Computed values

Compound  Symmetry  System  Method  Substitution energy [eV]
Ti₃C₂F  #115  As substitutional on C (As_C), 1 in every 8 substituted  PET-OMat-S (machine-learned potential)  0.61